First-principles data

According to r2SCAN+rVV10, ZrZnLa2O6 (P2_1/c, No. 14) has an atomic volume of 13.3 A^3/atom.
At the r2SCAN+rVV10 level, Cu3As2 (Ibam, No. 72) shows an atomic volume of 14.8 A^3/atom.
At the DFT (r2SCAN) level, Ti4HfAs3 (Pnma, No. 62) shows an atomic volume of 16.5 A^3/atom.
According to r2SCAN+U, Fe2SrSiO5 (P-1, No. 2) has an atomic volume of 12.5 A^3/atom.